Simulation summary

1. BiGeSe4 in #13: r2SCAN+rVV10 density ρ 5.80 g/cm^3, energy above the lowest-energy combination of other phases 30 meV per atom, crystal binding energy relative to isolated atoms 3.21 eV atom⁻¹
2. Co12Ni in #148: r2SCAN meta-GGA largest atomic magnetic moment 1.96 μB, magnetisation μ0M 1.89 T, absolute value of the spin polarization at EF 71 %, magnetic energy difference ΔE = E_other − EFM (lowest-energy other order) 236 meV per magnetic atom